PBEsol predicts that the band of the Si-Ge stretch of GeH3 bonded to Si (mixed with the motion of the slab's own bonds; one mode per cell) at the reacting site after the step GeH4(g) → GeH3* + H* (at two neighbouring top atoms (bare Si and bare Si)) on H-terminated Si(111) (apart from the reaction site) (computational cell 1.2 nm² in area) (remark: not checked against measurements; the product may have lower forms; less sure, as it couples to atoms that were held; rough, from few k-points) has an IR band intensity per simulation cell (sum over both field directions parallel to the surface) of 0.0 km/mol.